DFT results

Crystal & Symmetry & lab value & Method & Result \\
\hline
Lu$_3$O$_4$Cl & Cm & - & r²SCAN & calculated density 8.71 g/cm^3; energy above the lowest-energy combination of other phases 86 meV atom⁻¹; cohesive energy 6.80 eV atom⁻¹ \\
ReMn2H6 & Fm-3m & - & r²SCAN+rVV10 & calculated density 7.22 g/cm^3; cohesive energy 3.21 eV atom⁻¹; density of states at the Fermi energy 0.152 per eV per atom \\
Ho$_3$Hg & I$\bar{4}$ & - & r²SCAN & calculated density 10.07 g/cm^3; density of states at the Fermi energy 0.93 per eV per atom \\
Cr$_2$F$_5$ & C2/c & - & r²SCAN+rVV10 & calculated density 3.81 g/cm^3; energy above the lowest-energy combination of other phases 38 meV atom⁻¹; cohesive energy 4.65 eV atom⁻¹ \\
Na$_8$Pd$_9$Pb$_3$ & R$\bar{3}$m & - & r²SCAN & calculated density 7.29 g/cm^3; cohesive energy 2.96 eV atom⁻¹; density of states at the Fermi energy 0.32 per eV per atom \\
YNiO$_3$ & Pnma & - & GGA-PBE & calculated density 6.03 g/cm^3; energy above the lowest-energy combination of other phases 4 meV atom⁻¹; cohesive energy 5.85 eV atom⁻¹; density of states at the Fermi energy 0.17 per eV per atom \\
LuOCl & P4/nmm & - & r²SCAN+D4 & calculated density 7.87 g/cm^3; energy above the lowest-energy combination of other phases 60 meV atom⁻¹ \\
Rb2O & R-3m & Rb2O (Fm-3m): density = 4 g/cm³ & rev-vdW-DF2 & calculated density 3.59 g/cm^3; energy above the lowest-energy combination of other phases 30 meV atom⁻¹ \\